Simulation summary

1. amorphous In-Ga oxide (In:Ga = 1:5), Ga atom (bonded to 4 O; to 5 O without the defect; 3.94 Å from the defect) at an O vacancy (charge 0; the missing O was bonded to 1 In and 2 Ga; nearest metals In at 1.4 Å, Ga at 1.5 Å, Ga at 2.5 Å, In at 3.4 Å and Ga at 3.6 Å): HSE06 on r²SCAN geometries (remark: such values missed their lab check; a learned potential made the glass) ⁷¹Ga C_Q -13.3 MHz